Calculated properties

PBE0-D3(BJ)/SMD//B3LYP-D4 run on the aqueous cleavage of the Si-N bond of SiCl(OH)2-NHSiH3 (a cluster model of nitride with leftover Cl) by OH⁻ with N(CH3)4⁺, 3 further explicit waters, etchant at 1 mol/L, its parts already together, associative path (remark: this method missed its lab check; ωB97M-V's Si-N barriers are far below those from measured etch rates) finished: overall free-energy barrier ΔG‡ (25 °C, largest climb from the reactants or any earlier minimum) = 69.4 kJ/mol, per-bond log10 TST rate (rate in s⁻¹) for 1 M preassociated etchant at T = 25 °C = 0.6
r2SCAN run on amorphous Ga2O3, O atom (bonded to 3 Ga; 3.98 Å from the defect) at an O vacancy holding two H (charge 0; as two H on metals; the missing O was bonded to 3 Ga; nearest metals Ga at 1.8 Å, Ga at 1.9 Å, Ga at 2.0 Å, Ga at 2.8 Å and Ga at 3.2 Å) (remark: not checked against measurements; a learned potential made the glass; with the core hole its sign may differ) finished: O 1s XPS binding energy shift (initial-state approximation) referenced to the mean of all O sites in the defect-free film = -0.24 eV, initial-state oxygen 1s core-electron binding energy minus that of the same atom without the defect = 0.04 eV
PBEsol run on OH/H-terminated GaAs(110) (one OH on each surface Ga, one H on each surface As), band of the Ga-O stretch of OH bonded to Ga (4 modes per cell) at the reacting site after the step O-H* + MoO2Cl2 → O-MoO2Cl* + HCl, 1.4 nm² per periodic cell (remark: not checked against measurements; the product may have lower forms; rough, from few k-points) finished: sum of the two in-plane components of the infrared intensity per cell = 230 km/mol
PBEsol ΔSCF on r²SCAN+rVV10 geometries run on Ta(110) (clean surface), N atom (bonded to H and 2 Si, and to Ta of the surface) of intact adsorbed SiMe3(NHSiMe3), adsorption density 0.81 nm⁻² (remark: its lab check passed, but had no case like this) finished: N 1s binding energy (referenced to the Fermi level, calibrated to one measured line) = 398.92 eV
HSE06-D3(BJ)//r²SCAN+rVV10 run on hydroxylated α-cristobalite SiO2(101) with 4.9 single silanols per nm², reaction O-Mn(C5H5)* + H2O → O-Mn(OH)* + CpH (co-reactant's ligand exchange; following O-H* + MnCp2 → O-Mn(C5H5)* + CpH; the grafted Mn is bonded to one O and one OH of the surface), in-plane supercell area 1.63 nm² (remark: not checked against measurements; the reference surface isn't in its lowest form; the reference surface relaxed to a lower form) finished: energy of adsorption before reaction, with negative values for bound states = -0.77 eV, ΔE_rxn from the separated reactants to the separated products = 0.20 eV, energy of the adsorbed products relative to the separated reactants, before desorption = -0.51 eV, energy required to desorb the gaseous product = 0.71 eV
r²SCAN+rVV10 run on AbBcBbA BcCaCcB → AbBcBbA CaAbAaC interlayer slide in parallel bilayer MoSi2N4, out-of-plane pressure of 2 GPa, stacking labeled bottom to top, anions in uppercase (remark: not checked against measurements) finished: Frenkel-Kontorova shear soliton energy = 2.040 eV/nm, tensile domain wall energy (Frenkel-Kontorova model) = 3.421 eV/nm, width of a tensile domain wall in the Frenkel–Kontorova model = 9.69 nm
rev-vdW-DF2 run on adsorbed COH on Ir(100) (remark: this method missed its lab check) finished: formation energy relative to CH4(g), H2O(g) and H2(g) = 0.71 eV
r²SCAN+rVV10//rev-vdW-DF2 run on solid Sn2(OiPr)2Cl2, molecular crystal in the P21/c structure, primitive cell of 2 formula units (remark: the same calculation in rev-vdW-DF2 missed its lab check on differences between like compounds; melting and decomposition are ignored; the molecule's bonding changes as it leaves the crystal) finished: decimal logarithm of the saturated vapour pressure in Pa at 125 °C = 0.1
r²SCAN+rVV10//rev-vdW-DF2 run on solid Sc(C8H13O3)3 (C8H13O3 has SMILES CC([O-])=CC(=O)OC(C)(C)C), molecular crystal, space group P21/c, 4 formula units per primitive cell, hypothetical packing copied from the Fe analogue (remark: the same calculation in rev-vdW-DF2 missed its lab check on differences between like compounds) finished: ΔE_sub (static, no vibrations) = 166.8 kJ/mol, sublimation enthalpy at 298 K from the static energy with a −2RT correction = 161.8 kJ/mol
HSE06 on r²SCAN geometries run on non-crystalline In–Ga–Zn oxide with [In]:[Ga]:[Zn] = 1:3:6, Zn atom (bonded to 4 O at 1.94 to 1.95 Å), quenched, defect-free, sample ID 6 (remark: such values missed their lab check; a learned potential made the glass) finished: C_Q(⁶⁷Zn) = 14.8 MHz
r2SCAN run on interstitial Cl in amorphous In-Ga oxide (In:Ga = 2:1), Fermi level at the conduction band minimum, against ½Cl2 (remark: a learned potential made the glass; not checked against measurements) finished: σ(E_f) over sites, q = -1 = 0.32 eV
r²SCAN+rVV10 run on AlEt3 adsorbed on bare bixbyite In2O3(111), coverage 0.56 per nm², intact (remark: not checked against measurements; counts from the monomer, though the vapour can be largely dimers; at best metastable, as a reacted form is lower in r2SCAN+rVV10) finished: ΔE_ads (negative means binding) = -2.61 eV
r²SCAN+rVV10 run on bare W(110), reaction TiCl4 → TiCl3* + Cl* (dissociative adsorption), 1.13 nm² cell (remark: not checked against measurements; a more strongly bound state lies off this path) finished: energy of adsorption before reaction, with negative values for bound states = -3.62 eV
BEEF-vdW on rev-vdW-DF2 geometries run on unmodified nickel (111), ordered monolayer of the phosphonic acid C2H7O3P (R-PO(OH)2 → RPO3H* + ½ H2, R = ethyl) (remark: not checked against measurements; a small difference, which magnifies errors) finished: grafting energy per additional molecule between grafting densities of 3.21 and 3.85 nm⁻² (negative = favourable) = -0.6 eV, grafting energy per additional molecule between grafting densities of 3.85 and 4.81 nm⁻² (negative = favourable) = -1.3 eV
ωB97M-V/SMD//B3LYP-D4 run on the aqueous cleavage of the Si-N bond of Si(NH2)(OH)2-N(SiH3)2 (a cluster model of silicon nitride) by two HF, 3 further explicit waters, etchant at 1 mol/L, its parts already together, associative path (remark: this method missed its lab check) finished: ΔG(separated reactants → adduct IM3) at 25 °C = -45.3 kJ/mol, relative Gibbs energy of TS4 (3 H transfers, 25 °C, separated reactants taken as zero) = -6.2 kJ/mol, relative Gibbs energy of intermediate 4 (adduct, 25 °C, separated reactants taken as zero) = -58.9 kJ/mol, free energy of TS5 (Si-N bond breaking) at 25 °C with respect to the separated reactants = -44.4 kJ/mol, G_rel of the product complex (25 °C, reference: infinitely separated reactants) = -94.0 kJ/mol
optB88-vdW//rev-vdW-DF2 run on reaction Ru(tmm)(CO)3* → Ru(tmm)(CO)2* + CO* on Al-terminated RuAl(100) precovered with 16.1 H per nm², 1.61 nm² cell, tmm: trimethylenemethane (remark: the same calculation in rev-vdW-DF2 missed its lab check on clean surfaces' barriers) finished: activation energy from the adsorbed reactant = 0.15 eV, apparent activation barrier, referenced to the gas-phase reactant = -2.03 eV, ΔΔE_TS (covered − clean, each vs. gas phase) = -0.78 eV
HSE06//r²SCAN+rVV10 run on GaN(0001) at θ(F) = 0.75 ML with respect to top-layer Ga, with 7.6 × 10¹⁴ HF cm⁻² adsorbed, removal of one surface atom as GaF3(g), 1.05 nm² slab cell (remark: not checked against measurements; a rebuilt layer, which a real surface needn't reach; an upper bound; the polar slab has an unscreened field) finished: lowest-energy removal cost among the sites examined, any ligands taken off the surface = 1.83 eV
PBE0-D3(BJ)/SMD//B3LYP-D4 run on Si-N bond-breaking reaction in wet etching of silicon nitride by aqueous F⁻ (cluster model SiF3-N(SiH3)2), etchant at 1 mol/L, no additional explicit waters, associative path (remark: this method missed its lab check; with so few waters the separated reactants lie too high, so the etchant seems too reactive) finished: relative Gibbs energy of the pre-reactive complex (25 °C, separated reactants as zero) = 19.6 kJ/mol, activation free energy from the separated reactants to the first transition state (Si–F bond formation) at 25 °C = 25.3 kJ/mol, free energy of the adduct intermediate relative to the isolated reactants at 25 °C = -111.2 kJ/mol, G_rel of the product complex (25 °C, reference: infinitely separated reactants) = 50.6 kJ/mol
HSE06 run on Ga7AlAs8 (F-43m), Nb dopant on a Ga site (NbGa), chemically ordered alloy, 4a site, 4 As neighbors, mean bond length 2.46 Å (remark: spin-orbit coupling matters here, and is left out; less sure for a partly filled d or f shell) finished: trap level E_t − E_v (1+/0) = 0.33 eV, trap depth E_c − E_t (1+/0) = 1.15 eV
PBEsol on rescaled r²SCAN geometries run on OsAl (Pm-3m), free-standing [111] nanowire (d = 0.81 nm), longitudinal transport at 300 K, one 20-atom Al10Os10 unit per period (remark: not checked against measurements; partly reconstructed from the ideal cut; functionals differ widely on its moments) finished: G_ball (ΔE_F = -0.2 eV) = 4.14 G₀, G_ball (ΔE_F = -0.1 eV) = 4.61 G₀, G_ball (ΔE_F = +0.1 eV) = 3.78 G₀, G_ball (ΔE_F = +0.2 eV) = 3.79 G₀
PBEsol on rescaled r²SCAN geometries run on Cu (Fm-3m), pair of substitutional Ta and S atoms on the Cu sublattice, 4.56 Å pair in a 108-site cell, parent sites 4.37 Å apart, 2 host atoms common to both first shells (remark: the same calculation in r2SCAN missed its lab check on indium's pairs in Cu and Ag; the interaction reaches far, so further shells and periodic images may matter) finished: E_b (positive if bound) = 0.060 eV
ωB97M-V/SMD//B3LYP-D4 run on Cl⁻-induced Ti–O bond scission in the TiO2 model cluster Ti(OH)3-OTi(OH)3 in water, 1 M etchant, 3 more waters treated explicitly, bond from the metal to the incoming group forms first (remark: this method missed its lab check; the metal has fewer neighbors than in many solids, so may react far more easily than its film; the metal may hold too few waters; ωB97M-V's barriers on metals are below measured ones; forms with a further bridge, which can be much lower, were left out) finished: overall free-energy barrier ΔG‡ (25 °C, largest climb from the reactants or any earlier minimum) = 48.3 kJ/mol, log10 of the per-bond transition state theory rate in s⁻¹ at 25 °C in 1 M etchant = 4.3
RPBE run on Cl at the Ag Σ11 (113) symmetric tilt GB with [1-10] tilt axis (fcc), solute coverage of one atom per 0.70 nm² (remark: only its sign in r2SCAN was checked against measurements) finished: Δ(2γ_int) per solute atom in the Rice-Wang model, solute in the as-cleaved position (negative = embrittling) = -1.63 eV
PBEsol run on Co (P63/mmc), step along [1-210] (that of faces tilted towards (10-10)) on the (10-11) surface, unreconstructed, terrace ending in a close pair of planes, one layer high, from the vicinal (30-32) surface with terraces 12.5 Å wide, second lowest-energy edge termination in PBEsol, whose least coordinated atom is Co with 6 neighbours finished: step relaxation energy per period (unrelaxed minus relaxed) = 93 meV, total coordination deficit per step period relative to the terraces (r_cut = 2.92 Å) = 2.56, period along the step edge = 2.45 angstrom, step height = 1.87 angstrom